Simulation summary

Crystal, Space group, Case, Theory, Remark, Result
amorphous In-Ga-Zn-O (In:Ga:Zn = 3:1:2), -, "Ga atom (bonded to 4 O; 2.58 Å from the defect) at an O vacancy holding two H (charge +2; as one H on metal and a hydroxyl; the missing O was bonded to 1 In and 2 Zn; nearest metals Zn at 1.9 Å, Zn at 2.0 Å, In at 2.1 Å, In at 3.3 Å and Ga at 3.4 Å)", HSE06 on r2SCAN geometries, "such values missed their lab check; a learned potential made the glass; the sign means little, as η is near 1", quadrupole coupling C_Q of ⁷¹Ga 11.4 MHz
rutile tin dioxide, P42/mnm, "Ni_Sn, charge -1, spin 3/2, about D2h symmetry, nucleus: Sn with 6 O at 2.05 to 2.09 Å, 3.67 Å from the atom with the most spin, mean of 4 alike", HSE06 hybrid DFT, the ground state is unsure; the isotropic part lacks core polarization, principal ¹¹⁹Sn hyperfine value (smallest in size) -0.47 MHz; principal ¹¹⁹Sn hyperfine value (middle in size) 3.38 MHz; principal ¹¹⁹Sn hyperfine value (largest in size) 3.68 MHz
perovskite (CaTiO3)_8 containing 4 Ca-site Na and 4 Ti-site Nb, -, "one quasi-random structure, cell and atomic positions fully optimized", GGA-PBEsol, not checked against measurements; the perovskite cell's tilts and polarity may come from its cation order, energy relative to 0.5 perovskite CaTiO3 + 0.5 perovskite NaNbO3 46.7 meV per formula unit
hydroxylated m-HfO2(-111) with terminal and bridging OH coverages of 2.3 and 2.3 nm⁻², -, "surface O atom (bonded to 3 Hf, and to W of the adsorbate; 1.2 Å below the adsorbate-free surface's top heavy atom) beside reacted W(NtBu)2(NMe2)2 (turned into C12H31N4OW (with OH from the slab, on Hf and O)), at a coverage of 0.57/nm²", PBEsol ΔSCF on r2SCAN+rVV10 geometries, "its lab check passed, but had no case like this; other products may be lower", "core-level O 1s binding energy (from the vacuum level of the adsorbate-free surface, calibrated to one measured line) 535.30 eV; core-level O 1s binding-energy shift (relative to the substrate's own line) -0.05 eV"
diamond-cubic germanium, Fd-3m, "V_Ge-F_i pair, S = 1/2 center of roughly Cs symmetry in charge state 0, lattice constants from experiment", PBEsol on HSE06 geometries, sensitive to the k-mesh, net spin on all the F atoms 0.04 electrons; net spin on all the Ge atoms 0.96 electrons
"cubic SrTiO3:La (Pm-3m) with La_Sr on 3.7% of Sr sites, 6.2×10²⁰ cm⁻³", -, "regularly spaced neutral dopants, constrained to the pristine r2SCAN cell, no SO coupling", TASK on r2SCAN geometries, the same calculation in HSE06 missed its lab check; forms that distort the whole host were lower, calculated change in the band gap on doping (between the host-like band edges) 0.079 eV
amorphous In-Ga-Zn-O (In:Ga:Zn = 5:1:3), -, "Zn atom (bonded to 5 O; 3.76 Å from the defect) at an O vacancy with one H 3.0 Å away (charge -1; as H on metal; the missing O was bonded to 1 Ga and 2 Zn; the metals nearest to the vacant site are Ga at 1.6 Å, Zn at 1.7 Å, Zn at 2.0 Å, Zn at 3.0 Å and Zn at 3.2 Å)", r2SCAN meta-GGA, "not checked against measurements; a learned potential made the glass; it may ionize in a larger cell; metals trap two of the electrons, and in HSE06 such forms are almost never as stable as charge +1; without the cell's charged background, about 0.2 eV higher per unit of positive charge; with the core hole its sign may differ", initial-state Zn 1s binding-energy shift (relative to its element's mean in the defect-free film) -0.28 eV; initial-state Zn 1s binding-energy shift (relative to the same atom without the defect) -0.17 eV
the gas-phase protolysis ZrCl4 + HBr → ZrBrCl3 + HCl, -, -, ωB97M-V//ωB97X-D3(BJ), this method missed its lab check on transition metals' reaction enthalpies, reaction enthalpy at 298 K 1.8 kJ/mol; Gibbs energy of reaction at 100 °C and 1 bar -1.3 kJ/mol; Gibbs energy of reaction at 200 °C and 1 bar -2.0 kJ/mol; Gibbs energy of reaction at 300 °C and 1 bar -2.6 kJ/mol; Gibbs energy of reaction at 400 °C and 1 bar -3.2 kJ/mol